{"formula": "the reactant complex of the gas-phase abstraction Ti(CH3)Cl3 + O → Ti(CH2)Cl3 + OH", "case": "triplet", "xc": "r²SCAN-D4//ωB97X-D3(BJ)", "remark": "not checked against measurements", "enthalpy at 298 K relative to the separated reactants [kJ/mol]": -173.4}
{"formula": "product complex of the gas-phase ligand exchange Cu(iPr-amd) + SiH(CH3)3 → CuH + Si(CH3)3(N(C(CH3)(NCH(CH3)2))(CH(CH3)2))", "case": "singlet; iPr-amd: N,N'-diisopropylacetamidinate", "xc": "ωB97M-V//ωB97X-D3(BJ)", "remark": "not checked against measurements", "enthalpy at 298 K relative to the separated reactants [kJ/mol]": -129.3}
{"formula": "reactant complex of the gas-phase protolysis MoH2(EtCp)2 + CH3OH → MoH(CH3O)(EtCp)2 + H2", "case": "spin multiplicity 1", "xc": "r²SCAN-D4//ωB97X-D3(BJ)", "remark": "not checked against measurements", "enthalpy at 298 K relative to the separated reactants [kJ/mol]": -30.7}
{"formula": "reactant complex of the gas-phase abstraction Ta((CH3)3CN)(N(CH3)2)3 + OH → Ta(CH3C(CH2)(CH3)N)(N(CH3)2)3 + H2O", "case": "doublet state", "xc": "PW6B95-D3(BJ)//ωB97X-D3(BJ)", "remark": "not checked against measurements", "enthalpy at 298 K relative to the separated reactants [kJ/mol]": -216.0}
{"formula": "pre-reaction complex of the gas-phase ligand exchange SiH3N(CH3)2 + BBr3 → SiH2BrN(CH3)2 + BHBr2", "case": "spin multiplicity 1", "xc": "PBE0-D3(BJ)//ωB97X-D3(BJ)", "remark": "not checked against measurements", "enthalpy at 298 K relative to the separated reactants [kJ/mol]": -112.7}
{"formula": "the reactant complex of the gas-phase ligand exchange SiBr4 + Al(C2H5)3 → SiBr3CH2CH3 + Al(C2H5)2Br", "case": "singlet", "xc": "ωB97M-V//ωB97X-D3(BJ)", "remark": "not checked against measurements", "enthalpy at 298 K relative to the separated reactants [kJ/mol]": -27.0}
{"formula": "pre-reactive complex for the protonolysis reaction WO(CH3O)Cl3 + CH3OH → WO(CH3O)2Cl2 + HCl in the gas phase", "case": "spin multiplicity 1", "xc": "PW6B95-D3(BJ)//ωB97X-D3(BJ)", "remark": "not checked against measurements", "enthalpy at 298 K relative to the separated reactants [kJ/mol]": -68.2}
{"formula": "the reactant complex of the gas-phase protolysis AlH(CH3)(NH2) + NH3 → AlH(NH2)2 + CH4", "case": "singlet", "xc": "PW6B95-D3(BJ)//ωB97X-D3(BJ)", "remark": "not checked against measurements", "enthalpy at 298 K relative to the separated reactants [kJ/mol]": -84.5}